We ran r2SCAN on Li₂UCl₆ in P3̄1m and found that its mass per unit volume is 3.62 g/cm^3, its decomposition energy (negative if stable) is 12 meV atom⁻¹ and its E$_{coh}$ is 3.93 eV atom⁻¹.